Computed values

rev-vdW-DF2 run on bare (111)-oriented gold surface, ordered monolayer of the phosphonic acid C12H11O3P (R-PO(OH)2 → RPO3H* + ½ H2, R = biphenyl-4-yl), 4.58 molecules per nm², 2 per cell (remark: this kind of calculation missed its lab check; such changes were mostly too negative; without the herringbone reconstruction) finished: ΔWF upon coating = -1.44 eV